Simulation summary

| Formula | Functional | Remark | per-path rate constant for interlayer hopping down the step at 25 °C [s⁻¹] | per-path rate constant for interlayer hopping down the step at 100 °C [s⁻¹] | per-path rate constant for interlayer hopping down the step at 250 °C [s⁻¹] | per-path rate constant for interlayer hopping down the step at 400 °C [s⁻¹] |
|---|---|---|---|---|---|---|
| individual Ru adatom at the Rh(111) B-step with triangular microfacets | transition-state theory on RPBE with PBEsol's prefactor | the same calculation in r2SCAN+rVV10 missed its lab check on barriers; the adatom is metastable, as it's lower once it enters or rearranges the surface; functionals disagree on its spin | 2.2e+06 | 3.4e+07 | 7.4e+08 | 4.1e+09 |